Computed values

We ran LDA on the (11-20) facet of CdGeO3 (cadmium metagermanate) [No. 167] (7.9 Å film) and found that its valence band maximum below the vacuum level is 6.87 eV.